- (001)-oriented monoclinic Ru₄Ni₃ surface (C2/m, monoclinic), 15.2 Å film: PBEsol surface energy 2.88 J/m2
- NaBaAgSnSe4 (I-4), (100) surface, 7.4 Å film: N12-SX theoretical smallest direct gap 2.574 eV
- (11-20)-oriented hexagonal V₂CGe surface (P6₃/mmc, hexagonal), 7.4 Å film: PET-MAD-S 1.6 (machine-learned potential) surface energy 2.52 J/m2
- tetragonal YRu₂GeP (I4mm, tetragonal): SG4 density of states within about 0.4 eV of the Fermi level 0.388 states/eV per atom
- TiN, Na(Ti), 1 in 27: PBEsol substitution energy 3.60 eV
- Zr4C2SbAs (P-6m2), neutral Zr vacancy (site 2 of 2), 32-atom cell: r2SCAN mean outward shift of the defect site's first shell of neighbours 0.144 Å, largest shift of a host atom 0.144 Å
- (100)-oriented tetragonal V₅Al₃ surface (I-4m2, tetragonal), 7.4 Å film: HSEsol density of states within about 0.2 eV of the Fermi level 0.488 states/eV per atom
- monoclinic Pt₂Ag₃ (P2/m, monoclinic), neutral Va(Pt) (next to 10 Ag and 2 Pt), 40-atom cell, Ag-rich: PET-OMat-S (machine-learned potential) formation energy 0.76 eV
- VNi8 (I4/mmm), (110) surface, 10.4 Å film: r2SCAN density of states within about 0.2 eV of the Fermi level 0.922 states/eV per atom, spin polarisation near the Fermi level -57.79 %, largest spin moment on one atom 0.545 μB
- monoclinic CoPt₃Cu₈Al₂ (Pm, monoclinic): EAM (force field) volume 13.1 Å³/atom
- orthorhombic BeSiP₂ (Pmn2₁, orthorhombic): r2SCAN volume 16.7 Å³/atom
- BaCaGeS4 (P21/m), Cl substituting for S (site 1 of 3), 1 in 16: TASK net spin moment of the cell 1 μB, largest spin moment on one atom 0.338 μB